First-principles data

Formula  System  Theory  Remark  Minimum E_seg with respect to an equivalent bulk NiSi site (negative if bound) [eV]
MnP-type NiSi (111) twin boundary with P in place of Ni  solute concentration per unit boundary area: 0.88 nm⁻²  DFT (r2SCAN)  not checked against measurements  -1.47